Q: What does r²SCAN give for crystalline Zr3ScC4 on an a-Al2O3 substrate (remark: a learned potential made the glass)?
A: The vacuum work function of the electrode cleaved from the insulator is 4.436 eV and the unrelaxed W_sep is 3.872 J m⁻².

Task: estimate the r²SCAN result for largely disordered AlY on an a-HfO2 substrate, with 4.5 O/nm² at the interface (remark: a learned potential made the glass).
Answer: vacuum work function of the electrode cleaved from the insulator 3.134 eV

Task: estimate the r²SCAN result for largely disordered Ti3Be on amorphous HfO2 (remark: a learned potential made the glass).
Answer: vacuum work function of the electrode cleaved from the insulator 3.571 eV and unrelaxed W_sep 4.436 J m⁻²

Task: estimate the r²SCAN result for crystalline NbAlN2 on an a-ZrO2 substrate, with 4.5 O/nm² at the interface (remark: a learned potential made the glass).
Answer: vacuum work function of the electrode cleaved from the insulator 5.797 eV

Task: estimate the r²SCAN result for Hf3Cr on amorphous Al2O3 (remark: a learned potential made the glass).
Answer: vacuum work function of the electrode cleaved from the insulator 3.455 eV and unrelaxed W_sep 3.896 J m⁻²

Task: estimate the r²SCAN result for crystalline Pt3Ag on an a-HfSiO4 substrate (remark: a learned potential made the glass).
Answer: vacuum work function of the electrode cleaved from the insulator 5.369 eV and unrelaxed W_sep 0.674 J m⁻²

Q: What does r²SCAN give for Lu3Si on an a-HfO2 substrate (remark: a learned potential made the glass)?
A: The vacuum work function of the electrode cleaved from the insulator is 3.142 eV and the unrelaxed W_sep is 3.915 J m⁻².

Task: estimate the r²SCAN result for largely disordered TcY on an a-Al2O3 substrate (remark: a learned potential made the glass).
Answer: vacuum work function of the electrode cleaved from the insulator 2.919 eV and unrelaxed W_sep 4.447 J m⁻²

Q: What does r²SCAN give for largely disordered CdNb on an a-HfO2 substrate, with 7 O/nm² at the interface (remark: a learned potential made the glass)?
A: The vacuum work function of the electrode cleaved from the insulator is 4.545 eV.

Q: What does r²SCAN give for largely disordered AlPt on amorphous HfO2 (remark: a learned potential made the glass)?
A: The vacuum work function of the electrode cleaved from the insulator is 4.378 eV and the unrelaxed W_sep is 2.580 J m⁻².

Q: What does r²SCAN give for Mo3Pb on an a-Al2O3 substrate (remark: a learned potential made the glass)?
A: The vacuum work function of the electrode cleaved from the insulator is 4.192 eV and the unrelaxed W_sep is 0.504 J m⁻².

Task: estimate the r²SCAN result for crystalline NbRe on an a-ZrO2 substrate, with 2 O/nm² at the interface (remark: a learned potential made the glass).
Answer: vacuum work function of the electrode cleaved from the insulator 4.676 eV and unrelaxed W_sep 3.026 J m⁻²